First-principles data

According to SevenNet-0 (machine-learned potential), AgCrSeTe in R3m (biaxial ε_∥ = -1.5%, (0001) plane) has an average volume per atom of 23.2 Å^3/atom.